crystal & symmetry & system & method & third-order anharmonic force in classically sampled thermal configurations as a percent of the harmonic force & % of heat-carrying phonon scattering from 4ph processes & percentage of κ$_{lat}$ carried by phonon coherences \\
\hline
SrAg$_2$SnSe$_2$S$_2$ & C2 & temperature: 300 K & r²SCAN+rVV10 & 22 & 20 & 35 \\